Simulation summary

formula; symmetry; method; remark; total energy with respect to the C222 configuration with 100% unlike-atom pairs [meV/atom]
K₂Ag₂TiS₄; P1; r2SCAN0; doubtful: it includes the strain energy of another functional's geometry; 106.0